{"formula": "AgCoI4", "sg": "I-4, No. 82", "xc": "DFT-HSE06", "calculated energy gap [eV]": 0.00}
{"formula": "CaNi2Ga", "sg": "P63/mmc", "xc": "DFT-r2SCAN", "calculated energy gap [eV]": 0.00}
{"formula": "CsPbAsBr6", "sg": "P312, No. 149", "xc": "DFT-HSE06", "calculated energy gap [eV]": 3.60}
{"formula": "NaGa2I3", "sg": "I4/mmm, No. 139", "xc": "DFT-HSE06", "calculated energy gap [eV]": 2.19}
{"formula": "Ba2NpMoO6", "sg": "I4/m", "xc": "DFT-HSE06", "calculated energy gap [eV]": 1.39}
{"formula": "Sc2Al3", "sg": "Fdd2, No. 43", "xc": "DFT-r2SCAN", "calculated energy gap [eV]": 0.00}
{"formula": "Ta2Co3P", "sg": "P63/mmc, No. 194", "xc": "DFT-r2SCAN", "calculated energy gap [eV]": 0.00}
{"formula": "Na3ErSb2Te6", "sg": "C2/m, No. 12", "xc": "DFT-HSE06", "remark": "4f levels left out", "calculated energy gap [eV]": 1.74}
{"formula": "Y4N2S3", "sg": "Pnnm, No. 58", "xc": "DFT-r2SCAN", "calculated energy gap [eV]": 1.50}
{"formula": "FrMgPO4·6H2O", "sg": "F-43m, No. 216", "xc": "DFT-HSE06", "calculated energy gap [eV]": 6.29}
{"formula": "LaCuSi", "sg": "P-6m2", "xc": "DFT-HSE06", "calculated energy gap [eV]": 0.00}
{"formula": "LiSr2BiS4", "sg": "Imma, No. 74", "xc": "DFT-HSE06", "calculated energy gap [eV]": 2.70}
{"formula": "ordered Ba2FeW0.5Mo0.5O6", "sg": "C2, No. 5", "xc": "DFT-HSE06", "calculated energy gap [eV]": 1.59}
{"formula": "Ba2MgP2", "sg": "Ibam, No. 72", "xc": "DFT-HSE06", "calculated energy gap [eV]": 1.26}
{"formula": "ScOF (scandium oxyfluoride)", "sg": "Pnma, No. 62", "xc": "DFT-r2SCAN", "calculated energy gap [eV]": 5.50}
{"formula": "SrZnNi(PO4)2", "sg": "P-1, No. 2", "xc": "DFT-HSE06", "calculated energy gap [eV]": 5.48}